## amorphous In-Ga-Zn oxide (In:Ga:Zn = 2:1:3), Zn atom (bonded to 4 O; 3.77 Å from the defect) at interstitial H (charge -1; as H on metal; nearest metals Zn at 1.7 Å, Zn at 1.8 Å, Zn at 1.9 Å, Ga at 3.5 Å and In at 3.5 Å)
LAK on r2SCAN geometries results
remark: such values missed their lab check; a learned potential made the glass; usually not the lowest form at this charge; includes a lasting rearrangement of the glass
⁶⁷Zn quadrupole coupling constant (C_Q): -26.4 MHz